Computed values

crystal, space group, case, method, work function [eV]
Ba4ZnO, Cmcm, (010) surface, DFT (r2SCAN), 2.41
DyNi4Si, "Cmmm, No. 65", "(130) facet, no spin", DFT (r2SCAN), 4.28
Li6Sr5, Cmmm, (131) surface, DFT (r2SCAN), 2.83
Mn12Ge5, "I4/m, No. 87", (121) facet, DFT (r2SCAN), 3.71
Hg5Pb, Pmmn, (001) surface, r2SCAN+rVV10, 4.26
Ca2Au6Si, Fm-3m, (211) surface, DFT (r2SCAN), 3.85
Zr2Zn, I4/mmm, (102) surface, DFT (r2SCAN), 3.74
Th3Mn, "Cmcm, No. 63", (041) facet, DFT (r2SCAN), 3.27
BaTi2As2O, "P4/mmm, No. 123", (001) facet, DFT (r2SCAN), 1.26
LiNb8O10, "I4_1/amd, No. 141", (001) facet, DFT (r2SCAN), 3.43
Mo2GaC MAX phase, "P6_3/mmc, No. 194", (10-10) facet, DFT (r2SCAN), 4.19
TaMo3, "Immm, No. 71", (121) facet, DFT (r2SCAN), 3.90
CdAs2 (cadmium diarsenide), "P-3m1, No. 164", (01-11) facet, r2SCAN+D4, 4.00
Cu3Zn2Al, Cmmm, (010) surface, DFT (r2SCAN), 4.86
ZrMn4Ga4Al4, "I4/mmm, No. 139", (110) facet, DFT (r2SCAN), 4.17
Zr2Pd3Cd, "P4/mmm, No. 123", (103) facet, DFT (r2SCAN), 3.93
BaIr2In5, "Immm, No. 71", (010) facet, DFT (r2SCAN), 3.72
L21 Ni2MnIn, -, (331) facet, DFT (r2SCAN), 4.28
Mn4RuAl5, "Pmmm, No. 47", (013) facet, DFT (r2SCAN), 4.25
YMn2Ge2, I4/mmm, (112) surface, DFT (r2SCAN), 4.18
Ni3Si, Pm-3n, "(321) surface, no spin", DFT (r2SCAN), 4.80
Zr6Ti12O, R-3m, (10-12) surface, DFT (r2SCAN), 3.56
Cr2Se3 (chromium sesquiselenide), "P-31c, No. 163", (0001) facet, DFT (r2SCAN), 4.79
SrPtZn, "Pnma, No. 62", (201) facet, DFT (r2SCAN), 3.00